r²SCAN run on GaSb finished: high-frequency dielectric constant ε_∞ (r2SCAN) = 15.73; vs experiment: electronic permittivity = 14.4 (cubic)
r²SCAN run on AlInN2 in I-42d finished: high-frequency dielectric constant ε_∞ (r2SCAN) = 5.60
r²SCAN run on SnTiF6 in Cc finished: high-frequency dielectric constant ε_∞ (r2SCAN) = 2.90
r²SCAN run on CaMg2Sb2 in Fdd2 finished: high-frequency dielectric constant ε_∞ (r2SCAN) = 9.00
r²SCAN run on MgCN2 in I-42d finished: high-frequency dielectric constant ε_∞ (r2SCAN) = 4.60
r²SCAN run on WMgYLiN4 in P2_1/c finished: high-frequency dielectric constant ε_∞ (r2SCAN) = 5.21
r²SCAN run on β-Na2S2 finished: high-frequency dielectric constant ε_∞ (r2SCAN) = 3.79
r²SCAN run on AlLaLiSbO6 in P312 finished: high-frequency dielectric constant ε_∞ (r2SCAN) = 3.67
r²SCAN run on SnZrMg2O6 in R3 finished: high-frequency dielectric constant ε_∞ (r2SCAN) = 3.74
r²SCAN run on CuBiO2 in P2_1/m finished: high-frequency dielectric constant ε_∞ (r2SCAN) = 6.43
r²SCAN run on ZnSiSe3 in Cm finished: high-frequency dielectric constant ε_∞ (r2SCAN) = 6.75
r²SCAN run on In11YN12 in Cmc2_1 finished: high-frequency dielectric constant ε_∞ (r2SCAN) = 8.13
r²SCAN run on WBSe3 in P-3m1 finished: high-frequency dielectric constant ε_∞ (r2SCAN) = 9.99
r²SCAN run on LaNa2SbS4 in C2 finished: high-frequency dielectric constant ε_∞ (r2SCAN) = 6.32
r²SCAN run on TiBeCs2O4 in F-43m finished: high-frequency dielectric constant ε_∞ (r2SCAN) = 3.54
r²SCAN run on GaAl7Sb8 in F-43m finished: high-frequency dielectric constant ε_∞ (r2SCAN) = 10.69
r²SCAN run on VBi2LiO6 in R3 finished: high-frequency dielectric constant ε_∞ (r2SCAN) = 6.39
r²SCAN run on LaOS in Cmce finished: high-frequency dielectric constant ε_∞ (r2SCAN) = 5.32
r²SCAN run on PbSeO3 in R3m finished: high-frequency dielectric constant ε_∞ (r2SCAN) = 4.42
r²SCAN run on Pt2Fe6LaNaSb24 in R-3 finished: high-frequency dielectric constant ε_∞ (r2SCAN) = 27.02
r²SCAN run on TbPbF5 in P3m1 finished: high-frequency dielectric constant ε_∞ (r2SCAN) = 2.79
r²SCAN run on AlMg2NaSe4 in Pmn2_1 finished: high-frequency dielectric constant ε_∞ (r2SCAN) = 4.18
r²SCAN run on CdCu2SiSe2S2 in C2 finished: high-frequency dielectric constant ε_∞ (r2SCAN) = 7.55
r²SCAN run on GaBeAsTe in Pmn2_1 finished: high-frequency dielectric constant ε_∞ (r2SCAN) = 8.98